The (Cu_Zn + Li_Zn) complex in B4 zinc oxide (charge 0, spin 1, about Cs symmetry, nucleus: Zn with 4 O at 1.96 to 1.97 Å, 3.21 Å from the atom with the most spin, mean of 2 alike) was studied in DD-PBE0 on HSE06 geometries, where its eQV_zz/h (⁶⁷Zn) equals 4.81 MHz and its atomic spin population (Voronoi partitioning) equals 0.004 electrons.